formula & space group & method & signed distance to the hull of all other phases (positive above) [meV/atom] \\
\hline
Cd$_{2}$Be$_{3}$Si$_{5}$P$_{10}$ & C2 & PBE & 51 \\